When the reaction Si(nBu)(OH)3 → C4H11O3Si* + H* (by C-H scission; Si(nBu)(OH)3 = butyltrihydroxysilane) on bare Ru(0001) (1.01 nm² cell) is calculated with optB88-vdW//r2SCAN+rVV10 (remark: not checked against measurements), the reaction energy (from the separated reactants to the adsorbed products, with the surface annealed) is -1.62 eV.
We ran PBEsol on a CuInP2S6-type monolayer of CuInP2S6 in its polar form (the polar form is taken with its dipole pointing up, in an applied vertical field D/ε0, positive upward, atoms held fixed, steps are vacuum above minus below, without the applied field's own drop) (remark: not checked against measurements) and found that its electrostatic potential step at -2 V/nm is -617.6 mV, its electrostatic potential step at -1 V/nm is -100.8 mV, its electrostatic potential step at -0.4 V/nm is 209.3 mV, its electrostatic potential step at 0 V/nm is 416.0 mV, its electrostatic potential step at 0.4 V/nm is 622.6 mV and its electrostatic potential step at 1 V/nm is 932.6 mV.
When an ordered monolayer of the alcohol C18H38O (R-OH → RO* + H*, R = octadecyl, H* on a surface anion) on bare Cu₂O(111) surface (3.23 molecules per nm², 1 per cell) is calculated with rev-vdW-DF2 (remark: this kind of calculation missed its lab check; such changes were mostly too negative; a non-stoichiometric surface may be more stable; protons moved, so the layer isn't quite the equation's product; includes a rearrangement of the surface), the change in work function on coating (the step in the vacuum level, with no band bending) is -1.91 eV.
We ran r2SCAN+rVV10 on the reaction InCl3(g) → InCl2* + Cl* (dissociative adsorption) at two bonded surface atoms (bare Si and bare Si) on H-terminated Si(110) except at the reaction site (1.25 nm² cell) (remark: not checked against measurements) and found that its reaction energy (from the separated reactants to the product) is -3.09 eV.
We ran RPBE//rev-vdW-DF2 on the SiN(a) → N(a) + Si(a) dissociation step on the Rh(211) facet and found that its activation barrier from the adsorbed reactant is 0.72 eV.
When an In atom (neighbours O at 2.12, 2.15, 2.16 and 2.25 Å; H at 1.86 Å; nearest metal Zn at 2.97 Å; 1.86 Å from the defect) at an O vacancy holding one H (charge +1; as H on metal; the missing O was bonded to 2 In and 1 Zn; nearest metals In at 2.0 Å, In at 2.1 Å, Zn at 2.2 Å, Zn at 3.1 Å and Ga at 3.2 Å) in low-density a-InGaZnO₄ (ρ = 5.24 g/cm³) is calculated with LAK on r2SCAN geometries (remark: such values missed their lab check, which had only other elements; a learned potential made the glass), the quadrupole coupling C_Q of ¹¹⁵In is 221 MHz and the field-gradient asymmetry η is 0.20.
We ran r2SCAN with HSE06 band edges + a hydrogenic model with r2SCAN's band mass on interstitial Zn in bixbyite In2O3 [Ia-3] (in the growth that favours it most, with chemical potentials relative to the elements of -0.21 eV for Zn) (remark: a lower state may be missing; not checked against measurements) and found that its formation energy with Fermi level at valence band top (charge +1) is -0.63 eV and its formation energy with Fermi level at valence band top (charge 0) is 1.95 eV.
We ran binary-encounter-Bethe (BEB) theory on Hartree-Fock orbitals with an ωB97M-V threshold on gaseous ScCl2(OMe) (name: dichloro(methoxo)scandium) (remark: not checked against measurements; Hartree-Fock's electronic state may differ from DFT's) and found that its electron-impact ionization rate coefficient (Maxwellian electrons, kT = 2 eV) is 2.2e-16 m³/s, its electron-impact ionization rate coefficient (Maxwellian electrons, kT = 3 eV) is 2.2e-15 m³/s, its electron-impact ionization rate coefficient (Maxwellian electrons, kT = 5 eV) is 1.6e-14 m³/s and its electron-impact ionization rate coefficient (Maxwellian electrons, kT = 10 eV) is 9.1e-14 m³/s.
When an isolated pair of neutral In and Lu atoms (lowest electronic state found, spin-unrestricted) is calculated with scalar-relativistic Hartree-Fock (remark: unlike r2SCAN's), the net number of unpaired spins (1.5 Å apart) is 4 and the net number of unpaired spins (1.6 Å apart) is 4.
We ran HSE06 on O vacancy with added N near the amorphous SiO₂/amorphous InGaZnO₄ interface (0.8 Å into the amorphous InGaZnO4 from interface 1) (remark: one site in one model; a lower structure may be missing; the passivant doesn't stay bonded at the defect; includes a wider rearrangement of the stack; an unsure charge correction; its depth differs with its charge; not checked against measurements) and found that its binding energy (positive if bound) relative to a free N atom (Fermi level at the VBM of amorphous InGaZnO4) is 7.03 eV and its binding energy (positive if bound) relative to a free N atom (Fermi level at mid-gap of amorphous InGaZnO4) is 4.41 eV.
We ran HSE06 on r2SCAN geometries on an O atom (bonded to 2 In and 2 Zn; 2.70 Å from the defect) at interstitial H (charge -1; as H on metal; nearest metals Zn at 1.6 Å, Zn at 2.0 Å, Ga at 2.5 Å, In at 3.2 Å and In at 3.2 Å) in amorphous oxide with a metal composition of In:Ga:Zn = 4:2:3 (remark: such values missed their lab check; a learned potential made the glass; usually not the lowest form at this charge) and found that its quadrupole coupling C_Q of ¹⁷O is 2.93 MHz.
When the bcc W(110) / 7 atomic planes of Ta-terminated rock-salt TaN(111) / fcc Cu(111) junction (listed from the bottom up, matched at 10:9:12 surface cells, strained by up to 4.1%, each crystal's close-packed rows turned from the last one's by 0° then 29°) is calculated with r2SCAN (remark: an idealized interface; a lower structure may exist), the net Bader charge per area of the lower W is -2.8 e/nm², the net Bader charge per area of the TaN is 6.6 e/nm² and the net Bader charge per area of the upper Cu is -3.8 e/nm².
When the dissociation of an isolated PF₂Cl molecule into PF₂ and Cl⁻ upon capture of a free electron is calculated with ωB97M-V//ωB97X-D3(BJ) (remark: not checked against measurements), the thermochemical threshold energy at 0 K is 0.16 eV.
We ran LAK on r2SCAN geometries on β-Ga2O3 (C2/m) with Br on 2.78% of the O sites (1.6×10²¹ cm⁻³) (periodic array of neutral dopants, site beside 3 Ga (1 of them tetrahedral), at the undoped r2SCAN lattice, no spin-orbit coupling) (remark: not checked against measurements; forms that distort the whole host were lower) and found that its Fermi level above the conduction band edge is 1.335 eV.
When silicon-site germanium next to oxygen-site carbon (GeSi–CO) in α-quartz silica [P3₂21] (charge 0, C1 symmetry, local vibrational mode: the only one, an asymmetric Si-C-Ge stretch, in a phonon gap) is calculated with HSE06 at r2SCAN's lattice (remark: its lab check passed, but had no case like this), the harmonic wavenumber is 1046 cm-1.
We ran r2SCAN on molybdenum in an interstitial position (Moᵢ) in zincblende aluminum phosphide [F4̄3m] and found that its Bader charge of the Mo atom (defect charge +3) is 0.68 e, its Bader charge of the Mo atom (defect charge +2) is 0.36 e, its Bader charge of the Mo atom (defect charge +1) is 0.03 e and its Bader charge of the Mo atom (defect charge 0) is -0.29 e.
We ran r2SCAN on a vacancy on the oxygen sublattice next to hafnium-site tin (VO–SnHf) in m-hafnia (on the O site with 3 Hf neighbours at a mean 2.08 Å, net spin 0 μB at charge +2 and 1 μB at charge +1, in a metastable form at charge +1) (remark: one charge is never the lowest (negative U); this method missed its lab check) and found that its transition level above valence band (+2/+1) is 2.57 eV and its transition level below conduction band (+2/+1) is 2.02 eV.
We ran TASK on r2SCAN geometries on ZnO (P63mc) with Al on 6.25% of the Zn sites (2.6×10²¹ cm⁻³) (periodic array of neutral dopants, at the undoped r2SCAN lattice, no spin-orbit coupling) (remark: the same calculation in HSE06 missed its lab check) and found that its calculated change in the band gap (undoped host with as many electrons in jellium) is -0.145 eV, its rise of the absorption edge (undoped host with as many electrons in jellium) is 1.833 eV, its optical effective mass (undoped host with as many electrons in jellium) is 0.556 m_e and its unscreened plasma energy (undoped host with as many electrons in jellium) is 2.56 eV.
When [CoCl₂(OH)(H₂O)₃](aq) (octahedral, singlet) is calculated with B3LYP-D4/C-PCM with no outer waters (remark: a closed shell was kept, though an open one is lower), the O-H bond length of the most positive H is 0.973 Å, the zero-point energy is 243.0 kJ/mol and the coordination number of Co is 6.
When the gas-phase dissociation MoCl4(NMe2) → MoCl3(NMe2) + Cl is calculated with r2SCAN-D4//ωB97X-D3(BJ) (remark: not checked against measurements), the bond dissociation energy at 0 K is 2.58 eV.
We ran ωB97M-V/SMD//B3LYP-D4 with no outer waters on [Co(NO₃)(OH)(H₂O)₄](aq) (octahedral, quartet, ligand bound by 1 O; ligand, in any protonation state: nitrate) and found that its Wiberg bond order from Co to the ligand's O is 0.13, its Wiberg bond order from Co to hydroxide is 0.35, its lowest Wiberg bond order from Co to water is 0.13 and its highest Wiberg bond order from Co to water is 0.15.
We ran CCSD(T)//ωB97X-D3(BJ) on the gas-phase dissociative ionization e⁻ + TeHEt → TeEt + H⁺ + 2 e⁻ (remark: not checked against measurements) and found that its thermochemical threshold energy at 0 K is 16.31 eV.
When an O atom (bonded to 2 Ga and 1 Zn; 3.15 Å from the defect) at an O vacancy holding one H (charge +1; as H on metal; the missing O was bonded to 1 In, 1 Ga and 1 Zn; nearest metals Zn at 1.8 Å, In at 2.2 Å, Ga at 2.7 Å, Zn at 3.3 Å and Zn at 3.7 Å) in amorphous oxide with a metal composition of In:Ga:Zn = 1:3:2 is calculated with LAK on r2SCAN geometries (remark: such values missed their lab check; a learned potential made the glass), the quadrupole coupling C_Q of ¹⁷O is 5.11 MHz.
We ran r2SCAN on bulk InAs (F-43m) in which 3.7% of the arsenic sites are occupied by silicon (impurity density 6.6×10²⁰ cm⁻³) (periodic array of neutral dopants, at the undoped r2SCAN+rVV10 lattice, no spin-orbit coupling) (remark: not checked against measurements) and found that its band velocity relative to the undoped band's (corrected for the array's band folding, at the Fermi surface) is 1, its spectral weight kept by the unfolded band (at the Fermi surface) is 89 %, its share of the band on Si (at the Fermi surface) is 5.9 % and its share of the band on the replaced atom before doping (at the Fermi surface) is 2.7 %.
When TiBr₃ adsorbed on Al-terminated γ-TiAl(110) is calculated with RPBE//rev-vdW-DF2 (remark: the same calculation in rev-vdW-DF2 missed its lab check; may include the slab's own magnetism), the adsorption energy (negative if bound) is -1.80 eV and the formation energy (against Ti(s), HBr(g) and H2(g)) is -4.70 eV.
We ran harmonic transition-state theory on r2SCAN+rVV10//rev-vdW-DF2 on the dissociation step Mo(NH₃)F₄(ad) → MoF₄(ad) + NH₃(ad) on β-Mo₂N(001) with mixed Mo/N termination (remark: the same calculation in rev-vdW-DF2 missed its lab check on barriers; may include the slab's own magnetism; the program warned about an electronic state; the barrier may be too low, as DFT didn't follow the whole path) and found that its log10 of the backward rate constant in s⁻¹ (300 °C, per site at unit coverages) is 2.7.
When the reaction Si-N + HF → Si-F + H-N of one molecule with one Si-N bond in amorphous Si2N2O (at one 1.76 Å bond picked for a low product, with the attacked Si bonded to 2 O and 2 N, and the leaving N to 3 Si at angles of 116° and 130° to the bond, in the product) is calculated with r2SCAN+rVV10 (remark: a learned potential made the glass; the molecule splits at another bond first; the attacked bond doesn't fully break), the distance from the attacked Si to the leaving N is 2.18 Å, the distance from the attacked Si to the molecule's F is 1.62 Å, the distance from the molecule's F to the transferred H is 2.28 Å and the distance from the leaving N to the transferred H is 1.03 Å.
We ran harmonic transition-state theory on RPBE//rev-vdW-DF2 on the reaction SiHCl3* → SiHCl2* + Cl* on Mo/Si-terminated tetragonal MoSi2(110) and found that its log10 of the forward rate constant in s⁻¹ (200 °C) is 10.7, its log10 of the forward rate constant in s⁻¹ (300 °C) is 11.1, its log10 of the forward rate constant in s⁻¹ (400 °C) is 11.3, its log10 of the backward rate constant in s⁻¹ (300 °C, per site at unit coverages) is 10.7 and its log10 of the reaction probability per collision from the gas (300 °C) is -0.2.
We ran r2SCAN on PBEsol geometries on randomly placed N vacancies in W2N [I41/amd] (12.0 per 100 lattice sites, or 36% of the N sites) and found that its rough share of the projected density of states at the Fermi level (on W) is 97 % and its rough share of the projected density of states at the Fermi level (on N) is 3 %.
We ran ωB97M-V//PBE0-D3(BJ) on gaseous [V(OiPr)4]2 (remark: a ground state's spin is unsure) and found that its energy of the broken-symmetry singlet relative to the triplet is 0.3 kJ/mol.
When nickel in an interstitial position (Niᵢ) in t-zirconium dioxide is calculated with DD-RSH-CAM, the distance from the Ni atom to its nearest neighbour, O (charge +4) is 1.79 Å, the distance from the Ni atom to its nearest neighbour, O (charge +2) is 2.00 Å, the distance from the Ni atom to its nearest neighbour, O (charge +1) is 2.02 Å and the distance from the Ni atom to its nearest neighbour, O (charge 0) is 2.09 Å.
We ran r2SCAN+rVV10 on Mg and Si co-doped wurtzite GaN (8.33% and 8.33% of cation sites, respectively) ((0001) film at 0% biaxial strain, one quasi-random Ga40Mg4Si4N48 cell) (remark: not checked against measurements) and found that its static permittivity perpendicular to c (at fixed strain) is 9.58 and its static permittivity along c (at fixed strain) is 10.59.